Calculated properties

With RPBE//r2SCAN+rVV10, we obtain for the reaction Et2S → C4H9S* + H* (by C-H scission, with the H going to the surface's N; Et2S = diethyl sulfide) on bare TiN(100) (1.16 nm² cell) (remark: not checked against measurements) a reaction energy to the adsorbed products, relative to the separated reactants of 1.44 eV.